r2SCAN+U predicts that Li2NiF4 (space group Imma) has an electron effective mass along the b axis of 5.0 mₑ and an electron effective mass along the a axis of 7.3 mₑ.
r2SCAN predicts that tetragonal Au1 Pt6 V1 (space group P4/mmm) has an average volume of vanadium atoms by Bader partitioning of 8.8 Å³, an average volume of platinum atoms by Bader partitioning of 16.2 Å³ and an average volume of gold atoms by Bader partitioning of 15.9 Å³.
r2SCAN predicts that Mg2FeRuGe2 (space group Ibam) has an electric field gradient Vzz at Ru of 5.36 ×10²¹ V/m², a Ru quadrupolar asymmetry parameter ηQ of 0.90, a magnitude of the Ru quadrupole coupling constant of 59.6 MHz, a Ru NQR frequency ν_NQR (highest line) of 16.0 MHz, an electric field gradient Vzz at Ge of -3.25 ×10²¹ V/m² and a Ge quadrupolar asymmetry parameter ηQ of 0.76.
r2SCAN+U predicts that La4MnSi3O13 (space group P63) has an energy above the convex hull of 0.0 meV/atom and a D_calc of 5.34 g cm⁻³.
r2SCAN predicts that tetragonal Co2 Pt1 Ti1 (space group P4/mmm) has a spontaneous magnetization of 0.42 T and a spin polarization ratio at the Fermi level of -90 %.
r2SCAN predicts that monoclinic Ag2 Al2 Au3 (space group C2/m) has an Ag-4d N(EF) per eV per Ag atom of 0.050, an Au-5d N(EF) per eV per Au atom of 0.076 and an Al-3p N(EF) per eV per Al atom of 0.39.
r2SCAN gives orthorhombic Al4 Ga1 P5 (space group Imm2) a modulus of rigidity of 52.7 GPa, a modulus of elasticity of 132 GPa, a Poisson's ratio of 0.26, a D_calc of 2.69 g cm⁻³, a bulk modulus of elasticity of 90.1 GPa and a Ranganathan–Ostoja-Starzewski anisotropy index of 0.50.
r2SCAN gives tetragonal Nb4 Ta3 Zn1 (space group P4/mmm) an unscreened Drude plasma energy of 5.64 eV, a lowest of the three principal unscreened plasma energies of 3.83 eV, a lowest plasmon excitation energy of 20.29 eV, a localised surface plasmon Q factor (−ε1/ε2) for 633 nm light of 0.35, a solar absorptance of an opaque sample of 34 % and a VLT (10 nm film) of 23 %.